Computed values

* InAlN2 in I-42d, (110) surface, 6.6 Å film: PBE+rVV10L ionization potential 5.29 eV
* NaSb (001) surface in P21/c, thickness t = 5.5 Å: DFT-r2SCAN ionization potential 3.68 eV
* MgHg2Te3 in I-4m2, (100) surface, 4.6 Å film: HSE06@PBE ionization potential 5.70 eV
* beta-InSe, ultrathin sheet, 2-layer stack: HSE06@PBE ionization potential 6.03 eV
* 3R-MoSe2, ultrathin sheet, layer number N = 1: rev-vdW-DF2 ionization potential 5.44 eV
* SnSiO4 (010) surface in Cmmm, thickness t = 12.9 Å: rev-vdW-DF2 ionization potential 7.48 eV
* WZ InP (11-20) surface, thickness t = 4.2 Å: vdW-DF-cx ionization potential 5.53 eV [lab value: InP (F-43m): ionisation energy 5.75 eV]
* beta-Y2Si2O7 (110) surface, thickness t = 10.8 Å: DFT-PBEsol ionization potential 6.31 eV
* BiSbTe3 in R3m, ultrathin sheet, layer number N = 1: DFT-HSE06 (remark: doubtful) ionization potential 5.37 eV
* InGaN2 (11-20) surface in P3m1, thickness t = 10.1 Å: DFT-PBEsol ionization potential 5.44 eV
* alpha-GeTe (11-20) surface in R3m, thickness t = 22.9 Å: DFT-PBE ionization potential 4.56 eV
* orthorhombic LiMgN (001) surface, thickness t = 7.5 Å: DFT-PBE ionization potential 2.72 eV